First-principles data

Within SevenNet-l3i5 (machine-learned potential), Ti<sub>3</sub>HfSi<sub>4</sub> (Pmmm) (+4.5% equibiaxial strain in (001)) is found to have an E(ε) − E(0) of 15.74 meV/atom and a ⟨σ<sub>∥</sub>⟩ (tension positive) of 3.188 GPa.

Within GGA-PBE, ZnMgO<sub>2</sub> (P3m1) (shear strain of +4.5% between the [1-100] and [11-20] directions) is found to have an E(ε) − E(0) of 3.441 meV/atom and a shearing stress (τ) of 2.002 GPa.